ωB97X-D3(BJ) gives gaseous GeMe3(dmp) (name: (3-dimethylaminopropyl)trimethylgermane) a distance from the Ge centre to the nearest ligand C atom of 1.956 angstrom, a center-to-ligand d_max(Ge–C) of 1.961 angstrom, a Ge–N distance of 3.849 angstrom, a smallest C–Ge–C bond angle of 108 deg, a largest carbon–germanium–carbon bond angle of 113 deg and a smallest carbon–germanium–nitrogen angle of 50 deg.